Within OFR2, Hg<sub>2</sub>AlBiO<sub>6</sub> (R3) (remark: doubtful: it includes the strain energy of another functional's geometry) is found to have an E<sub>form</sub> of -1.18 eV per atom.
Zr2Ge (I4/mcm) was studied in optB86b-vdW, where its E<sub>form</sub> equals -0.77 eV per atom.
Within RPA@r2SCAN, Ni<sub>3</sub>PtAl<sub>4</sub> (Pmmm) is found to have an E<sub>form</sub> of -0.69 eV per atom.
Within rev-vdW-DF2, Pt2AgSn (Fm-3m) is found to have an E<sub>form</sub> of -0.10 eV per atom.